First-principles data

[Stillinger-Weber (force field)] HgZn2S3 (mercury zinc sulfide) (P63mc, no. 186) (remark: without LO-TO splitting): highest Γ-point phonon frequency = 456 cm⁻¹
[optPBE-vdW] HgPb3Se3Te (R3m) (remark: without LO-TO splitting): highest Γ-point phonon frequency = 153 cm⁻¹
[HSE06] Cd2Zn3SSe4 (R3m), -3% biaxial strain in the (11-20) plane (remark: without LO-TO splitting): highest Γ-point phonon frequency = 330 cm⁻¹
[r2SCAN] AlBN2 (R3m) (remark: without LO-TO splitting): highest Γ-point phonon frequency = 1166 cm⁻¹
[PBEsol] Zr-In-Zn compound Zr6InZn (Pm-3, no. 200) (remark: without LO-TO splitting): highest Γ-point phonon frequency = 247 cm⁻¹
[rev-vdW-DF2] GeSSe (Pmn21, no. 31) (remark: without LO-TO splitting): highest Γ-point phonon frequency = 336 cm⁻¹
[r2SCAN+D3(BJ)] H5NCl2 (Imm2, no. 44), at 4 GPa (remark: without LO-TO splitting): highest Γ-point phonon frequency = 3285 cm⁻¹
[SevenNet-l3i5 (machine-learned potential)] Hg3Te2I2 (I213, no. 199) (remark: without LO-TO splitting): highest Γ-point phonon frequency = 156 cm⁻¹
[PBEsol] SrHOI (P63mc), at 1.5 GPa (remark: without LO-TO splitting): highest Γ-point phonon frequency = 3558 cm⁻¹
[PBEsol] BaFeTeO6 (P312, no. 149) (remark: doubtful; without LO-TO splitting): highest Γ-point phonon frequency = 668 cm⁻¹
[PBEsol] Mg4Si3GeN8 (P1, no. 1), [010] axis strained by +2.4%, remaining dimensions unchanged (remark: without LO-TO splitting): highest Γ-point phonon frequency = 903 cm⁻¹
[r2SCAN] WGe2 (tungsten germanide) (I4/mmm, no. 139), +2% (001) biaxial strain, out-of-plane dimension fixed (remark: without LO-TO splitting): highest Γ-point phonon frequency = 265 cm⁻¹
[HSE06] Y-Sc-Cu-Ga compound YScCu2Ga2 (P-3m1, no. 164), at 3 GPa (remark: without LO-TO splitting): highest Γ-point phonon frequency = 247 cm⁻¹
[PET-OMat-S (machine-learned potential)] Ca2C (calcium carbide) (Fm-3m, no. 225) (remark: without LO-TO splitting): highest Γ-point phonon frequency = 277 cm⁻¹
[SG4] CsRbLi2Te2 (P4mm) (remark: without LO-TO splitting): highest Γ-point phonon frequency = 319 cm⁻¹
[Stillinger-Weber (force field)] Zn5S3Te2 (R3m, no. 160) (remark: without LO-TO splitting): highest Γ-point phonon frequency = 442 cm⁻¹